Relaxed structures from a DFT study of Tc on Ge's site in Ge (Fd-3m)

They can include metastable forms and reference structures, such as a clean host or a free molecule. Learned potentials proposed many of the starting structures, and made any amorphous part.

A periodic cell (Ge215Tc, net moment 1 μB), relaxed in HSE06:
216
Lattice="-16.9712 0.0001 0 -0.0001 16.9732 0 0 0 -16.9735" pbc="T T T"
Ge -16.265 0.707 -16.268
Ge -10.607 0.708 -16.266
Ge -4.949 0.707 -16.266
Ge -13.436 3.536 -16.266
Ge -7.778 3.535 -16.266
Ge -2.12 3.536 -16.267
Ge -16.264 6.366 -16.266
Ge -10.606 6.364 -16.267
Ge -4.95 6.36 -16.265
Ge -13.435 9.186 -16.27
Ge -7.778 9.195 -16.268
Ge -2.11 9.223 -16.278
Ge -16.276 11.993 -16.278
Ge -10.608 12.022 -16.268
Ge -4.951 12.03 -16.27
Ge -13.435 14.856 -16.265
Ge -7.78 14.852 -16.267
Ge -2.122 14.851 -16.266
Ge -12.021 2.123 -14.852
Ge -6.364 2.12 -14.852
Ge -0.707 2.122 -14.852
Ge -3.536 4.947 -14.852
Ge -14.85 4.952 -14.852
Ge -9.192 4.951 -14.852
Ge -12.02 7.778 -14.852
Ge -6.363 7.78 -14.855
Ge -0.712 7.779 -14.856
Ge -14.849 10.591 -14.851
Ge -9.193 10.608 -14.853
Ge -3.537 10.625 -14.85
Ge -12.023 13.437 -14.855
Ge -6.365 13.439 -14.852
Ge -0.703 13.438 -14.856
Ge -14.85 16.269 -14.852
Ge -9.194 16.266 -14.852
Ge -3.536 16.265 -14.852
Ge -13.435 0.709 -13.437
Ge -7.779 0.706 -13.437
Ge -2.122 0.707 -13.438
Ge -16.264 3.536 -13.438
Ge -10.606 3.537 -13.437
Ge -4.951 3.535 -13.437
Ge -13.436 6.365 -13.438
Ge -7.777 6.366 -13.438
Ge -2.123 6.36 -13.437
Ge -16.268 9.186 -13.437
Ge -10.607 9.194 -13.439
Ge -4.947 9.192 -13.44
Ge -13.438 12.025 -13.44
Ge -7.779 12.023 -13.439
Ge -2.117 12.03 -13.437
Ge -16.263 14.856 -13.437
Ge -10.609 14.851 -13.438
Ge -4.95 14.851 -13.438
Ge -14.85 2.123 -12.023
Ge -9.193 2.122 -12.023
Ge -3.536 2.12 -12.023
Ge -0.705 4.949 -12.022
Ge -12.021 4.951 -12.023
Ge -6.364 4.951 -12.023
Ge -14.85 7.778 -12.022
Ge -9.193 7.78 -12.023
Ge -3.533 7.779 -12.025
Ge -12.023 10.606 -12.025
Ge -6.362 10.61 -12.025
Ge -0.707 10.608 -12.026
Ge -14.853 13.437 -12.025
Ge -9.193 13.437 -12.023
Ge -3.536 13.439 -12.022
Ge -12.021 16.266 -12.023
Ge -6.364 16.265 -12.023
Ge -0.709 16.267 -12.022
Ge -16.263 0.708 -10.609
Ge -10.607 0.707 -10.609
Ge -4.95 0.706 -10.608
Ge -13.435 3.537 -10.608
Ge -7.778 3.536 -10.609
Ge -2.122 3.535 -10.609
Ge -16.264 6.364 -10.608
Ge -10.607 6.366 -10.608
Ge -4.95 6.366 -10.61
Ge -13.437 9.194 -10.609
Ge -7.777 9.194 -10.61
Ge -2.12 9.195 -10.609
Ge -16.265 12.022 -10.609
Ge -10.608 12.023 -10.61
Ge -4.949 12.023 -10.609
Ge -13.436 14.851 -10.61
Ge -7.779 14.851 -10.608
Ge -2.121 14.852 -10.608
Ge -12.021 2.122 -9.194
Ge -6.364 2.122 -9.194
Ge -0.707 2.122 -9.194
Ge -14.85 4.951 -9.193
Ge -9.193 4.951 -9.194
Ge -3.536 4.951 -9.195
Ge -12.022 7.78 -9.194
Ge -6.364 7.78 -9.194
Ge -0.707 7.78 -9.194
Ge -14.851 10.608 -9.194
Ge -9.193 10.608 -9.194
Ge -3.535 10.608 -9.194
Ge -12.022 13.437 -9.194
Ge -6.364 13.437 -9.194
Ge -0.707 13.436 -9.194
Ge -14.85 16.266 -9.195
Ge -9.193 16.266 -9.194
Ge -3.536 16.266 -9.193
Ge -13.435 0.706 -7.78
Ge -7.778 0.707 -7.78
Ge -2.122 0.708 -7.779
Ge -16.263 3.535 -7.779
Ge -10.607 3.536 -7.78
Ge -4.95 3.537 -7.78
Ge -13.436 6.366 -7.778
Ge -7.779 6.366 -7.78
Ge -2.121 6.364 -7.781
Ge -16.265 9.195 -7.779
Ge -10.608 9.194 -7.778
Ge -4.949 9.194 -7.78
Ge -13.437 12.023 -7.78
Ge -7.777 12.023 -7.778
Ge -2.12 12.022 -7.779
Ge -16.264 14.852 -7.781
Ge -10.607 14.851 -7.78
Ge -4.95 14.851 -7.778
Ge -14.85 2.12 -6.366
Ge -9.193 2.122 -6.365
Ge -3.536 2.123 -6.366
Ge -0.709 4.949 -6.366
Ge -12.021 4.951 -6.365
Ge -6.364 4.951 -6.365
Ge -14.853 7.78 -6.364
Ge -9.193 7.78 -6.365
Ge -3.536 7.778 -6.366
Ge -12.023 10.61 -6.363
Ge -6.362 10.606 -6.363
Ge -0.707 10.608 -6.362
Ge -14.85 13.439 -6.366
Ge -9.193 13.437 -6.365
Ge -3.533 13.437 -6.364
Ge -12.021 16.265 -6.365
Ge -6.364 16.266 -6.365
Ge -0.705 16.267 -6.366
Ge -16.264 0.707 -4.95
Ge -10.606 0.706 -4.951
Ge -4.951 0.709 -4.952
Ge -13.435 3.535 -4.952
Ge -7.779 3.537 -4.951
Ge -2.122 3.536 -4.95
Ge -16.263 6.36 -4.951
Ge -10.608 6.366 -4.951
Ge -4.95 6.365 -4.951
Ge -2.117 9.186 -4.951
Ge -16.268 12.031 -4.951
Ge -13.436 14.851 -4.951
Ge -7.777 14.851 -4.95
Ge -2.123 14.856 -4.951
Ge -13.438 9.192 -4.948
Ge -7.779 9.194 -4.95
Ge -10.607 12.023 -4.95
Ge -4.947 12.025 -4.948
Ge -12.021 2.12 -3.537
Ge -6.364 2.123 -3.537
Ge -0.707 2.122 -3.536
Ge -14.85 4.947 -3.537
Ge -9.194 4.951 -3.536
Ge -3.536 4.951 -3.536
Ge -12.023 7.78 -3.534
Ge -6.365 7.778 -3.536
Ge -0.703 7.778 -3.532
Ge -14.849 10.625 -3.538
Ge -9.193 10.608 -3.536
Ge -3.537 10.591 -3.538
Ge -12.02 13.439 -3.536
Ge -6.363 13.437 -3.534
Ge -0.712 13.438 -3.532
Ge -14.85 16.265 -3.536
Ge -9.192 16.266 -3.536
Ge -3.536 16.269 -3.537
Ge -13.436 0.707 -2.122
Ge -7.778 0.708 -2.123
Ge -2.12 0.707 -2.121
Ge -16.265 3.536 -2.121
Ge -10.607 3.535 -2.123
Ge -4.949 3.536 -2.122
Ge -13.435 6.361 -2.123
Ge -7.779 6.364 -2.122
Ge -2.122 6.366 -2.123
Ge -16.276 9.223 -2.11
Ge -10.608 9.195 -2.121
Ge -4.951 9.186 -2.118
Ge -13.435 12.03 -2.118
Ge -7.778 12.022 -2.121
Ge -2.11 11.993 -2.11
Ge -16.264 14.851 -2.123
Ge -10.606 14.852 -2.122
Ge -4.95 14.856 -2.123
Ge -14.85 2.122 -0.707
Ge -9.193 2.122 -0.707
Ge -3.535 2.122 -0.707
Ge -12.021 4.949 -0.706
Ge -6.365 4.949 -0.709
Ge -0.707 4.952 -0.707
Ge -14.854 7.779 -0.712
Ge -9.193 7.78 -0.707
Ge -3.532 7.779 -0.703
Ge -12.024 10.608 -0.707
Ge -6.361 10.608 -0.707
Tc -0.707 10.608 -0.707
Ge -14.854 13.438 -0.703
Ge -9.193 13.437 -0.707
Ge -3.532 13.438 -0.712
Ge -12.021 16.267 -0.709
Ge -6.365 16.267 -0.706
Ge -0.707 16.264 -0.707

A periodic cell (Ge215Tc, charge -1), relaxed in HSE06:
216
Lattice="-16.9712 0.0001 0 -0.0001 16.9732 0 0 0 -16.9735" pbc="T T T"
Ge -16.266 0.704 -16.268
Ge -10.606 0.708 -16.266
Ge -4.949 0.707 -16.266
Ge -13.437 3.537 -16.266
Ge -7.779 3.536 -16.266
Ge -2.119 3.54 -16.268
Ge -16.262 6.375 -16.265
Ge -10.608 6.367 -16.266
Ge -4.95 6.365 -16.271
Ge -13.445 9.192 -16.264
Ge -7.775 9.196 -16.268
Ge -2.082 9.233 -16.305
Ge -16.303 11.984 -16.305
Ge -10.611 12.021 -16.268
Ge -4.941 12.025 -16.265
Ge -2.123 14.842 -16.264
Ge -13.435 14.852 -16.271
Ge -7.778 14.85 -16.266
Ge -12.022 2.122 -14.852
Ge -6.363 2.122 -14.852
Ge -0.707 2.122 -14.853
Ge -14.853 4.954 -14.855
Ge -9.193 4.952 -14.852
Ge -3.534 4.954 -14.853
Ge -12.025 7.783 -14.855
Ge -6.361 7.781 -14.853
Ge -0.718 7.786 -14.858
Ge -14.857 10.619 -14.859
Ge -9.193 10.609 -14.853
Ge -3.529 10.598 -14.859
Ge -12.024 13.436 -14.853
Ge -6.361 13.434 -14.855
Ge -0.696 13.43 -14.858
Ge -14.851 16.263 -14.853
Ge -9.193 16.265 -14.852
Ge -3.533 16.263 -14.855
Ge -13.437 0.706 -13.439
Ge -7.778 0.707 -13.438
Ge -2.122 0.706 -13.439
Ge -16.264 3.537 -13.439
Ge -10.607 3.537 -13.438
Ge -4.948 3.538 -13.439
Ge -13.437 6.367 -13.439
Ge -7.777 6.367 -13.439
Ge -2.117 6.365 -13.437
Ge -16.262 9.192 -13.447
Ge -10.608 9.194 -13.438
Ge -4.95 9.199 -13.437
Ge -13.435 12.018 -13.437
Ge -7.778 12.023 -13.439
Ge -2.123 12.025 -13.447
Ge -16.269 14.852 -13.437
Ge -10.609 14.85 -13.439
Ge -4.948 14.85 -13.439
Ge -14.851 2.122 -12.024
Ge -9.193 2.122 -12.023
Ge -3.535 2.122 -12.024
Ge -0.707 4.949 -12.021
Ge -12.023 4.952 -12.024
Ge -6.363 4.952 -12.024
Ge -14.853 7.783 -12.026
Ge -9.193 7.78 -12.024
Ge -3.535 7.781 -12.026
Ge -12.02 10.609 -12.021
Ge -6.365 10.608 -12.022
Ge -0.707 10.608 -12.033
Ge -14.851 13.436 -12.026
Ge -9.193 13.437 -12.024
Ge -3.533 13.434 -12.026
Ge -12.022 16.265 -12.024
Ge -6.363 16.265 -12.024
Ge -0.707 16.267 -12.022
Ge -16.264 0.708 -10.608
Ge -10.608 0.707 -10.609
Ge -4.949 0.707 -10.609
Ge -13.436 3.537 -10.609
Ge -7.778 3.537 -10.609
Ge -2.121 3.535 -10.608
Ge -16.264 6.367 -10.609
Ge -10.608 6.366 -10.609
Ge -4.948 6.367 -10.61
Ge -13.437 9.194 -10.609
Ge -7.779 9.194 -10.608
Ge -2.119 9.196 -10.612
Ge -16.266 12.021 -10.612
Ge -10.606 12.023 -10.608
Ge -4.949 12.023 -10.609
Ge -13.437 14.85 -10.61
Ge -7.778 14.851 -10.609
Ge -2.122 14.85 -10.609
Ge -12.022 2.122 -9.194
Ge -6.363 2.122 -9.194
Ge -0.707 2.122 -9.194
Ge -14.851 4.952 -9.194
Ge -9.193 4.951 -9.194
Ge -3.535 4.952 -9.194
Ge -12.022 7.78 -9.194
Ge -6.363 7.78 -9.194
Ge -0.707 7.781 -9.194
Ge -14.851 10.608 -9.194
Ge -9.193 10.608 -9.194
Ge -3.534 10.608 -9.194
Ge -12.022 13.437 -9.194
Ge -6.363 13.437 -9.194
Ge -0.707 13.436 -9.194
Ge -14.851 16.265 -9.194
Ge -9.193 16.266 -9.194
Ge -3.535 16.265 -9.194
Ge -13.436 0.707 -7.779
Ge -7.778 0.707 -7.779
Ge -2.121 0.708 -7.78
Ge -16.264 3.536 -7.78
Ge -10.607 3.537 -7.779
Ge -4.949 3.537 -7.779
Ge -13.437 6.367 -7.778
Ge -7.778 6.366 -7.779
Ge -2.122 6.366 -7.778
Ge -16.266 9.196 -7.776
Ge -10.606 9.194 -7.78
Ge -4.949 9.194 -7.779
Ge -13.437 12.023 -7.778
Ge -7.779 12.023 -7.78
Ge -2.119 12.021 -7.776
Ge -16.264 14.851 -7.778
Ge -10.608 14.851 -7.779
Ge -4.948 14.85 -7.778
Ge -14.851 2.122 -6.364
Ge -9.193 2.122 -6.364
Ge -3.535 2.122 -6.364
Ge -0.707 4.949 -6.366
Ge -12.022 4.952 -6.364
Ge -6.363 4.952 -6.363
Ge -14.851 7.781 -6.362
Ge -9.193 7.78 -6.364
Ge -3.533 7.783 -6.361
Ge -12.02 10.608 -6.366
Ge -6.366 10.609 -6.366
Ge -0.707 10.608 -6.355
Ge -14.853 13.434 -6.361
Ge -9.193 13.437 -6.364
Ge -3.535 13.436 -6.362
Ge -12.023 16.265 -6.363
Ge -6.363 16.265 -6.364
Ge -0.707 16.267 -6.366
Ge -16.269 6.365 -4.951
Ge -13.435 9.199 -4.951
Ge -4.95 12.018 -4.951
Ge -2.117 14.852 -4.951
Ge -16.264 0.707 -4.949
Ge -10.607 0.707 -4.95
Ge -4.948 0.706 -4.949
Ge -13.437 3.538 -4.949
Ge -7.778 3.537 -4.95
Ge -2.122 3.537 -4.949
Ge -10.608 6.367 -4.949
Ge -4.948 6.367 -4.949
Ge -7.778 9.194 -4.949
Ge -2.123 9.192 -4.941
Ge -16.262 12.025 -4.941
Ge -10.608 12.023 -4.949
Ge -13.437 14.85 -4.949
Ge -7.777 14.85 -4.949
Ge -12.022 2.122 -3.535
Ge -6.363 2.122 -3.535
Ge -0.707 2.122 -3.534
Ge -14.851 4.954 -3.535
Ge -9.193 4.952 -3.535
Ge -3.533 4.954 -3.533
Ge -12.024 7.781 -3.535
Ge -6.361 7.783 -3.533
Ge -0.696 7.786 -3.529
Ge -14.856 10.598 -3.529
Ge -9.193 10.608 -3.534
Ge -3.529 10.62 -3.53
Ge -12.025 13.434 -3.533
Ge -6.361 13.436 -3.535
Ge -0.718 13.43 -3.529
Ge -14.853 16.263 -3.533
Ge -9.193 16.265 -3.535
Ge -3.535 16.263 -3.535
Ge -13.437 0.706 -2.122
Ge -7.779 0.708 -2.121
Ge -2.119 0.704 -2.119
Ge -16.266 3.54 -2.119
Ge -10.606 3.536 -2.121
Ge -4.949 3.537 -2.122
Ge -13.435 6.365 -2.117
Ge -7.778 6.367 -2.122
Ge -2.123 6.375 -2.123
Ge -16.303 9.233 -2.083
Ge -10.61 9.196 -2.119
Ge -4.941 9.193 -2.123
Ge -13.445 12.025 -2.123
Ge -7.775 12.021 -2.119
Ge -2.083 11.984 -2.083
Ge -16.262 14.842 -2.123
Ge -10.608 14.85 -2.122
Ge -4.95 14.852 -2.117
Ge -14.851 2.122 -0.707
Ge -9.193 2.122 -0.707
Ge -3.534 2.122 -0.707
Ge -12.02 4.949 -0.707
Ge -6.365 4.95 -0.707
Ge -0.707 4.96 -0.707
Ge -14.856 7.787 -0.718
Ge -9.193 7.781 -0.707
Ge -3.529 7.787 -0.696
Ge -12.031 10.608 -0.707
Ge -6.355 10.609 -0.707
Tc -0.708 10.608 -0.707
Ge -14.857 13.431 -0.696
Ge -9.193 13.436 -0.707
Ge -3.529 13.431 -0.718
Ge -12.02 16.267 -0.707
Ge -6.366 16.268 -0.707
Ge -0.707 16.256 -0.707
